Q: What does r2SCAN give for an O vacancy with added 2 F near the interface of amorphous SiO2 on amorphous InGaZnO4 (model 2) (1.3 Å into the amorphous InGaZnO4 from interface 2) (remark: one site in one model; not checked against measurements)?
A: The binding energy (positive if bound) relative to 2 free F atoms (charge 0 before and after) is 10.16 eV.

Task: estimate the r2SCAN result for V_O + 2 F near the a-HfO2/a-InGaZn4O7 interface (0.2 Å into the a-HfO2 from interface 1) (remark: one site in one model; not checked against measurements).
Answer: binding energy (positive if bound) relative to 2 free F atoms (charge 0 before and after) 11.94 eV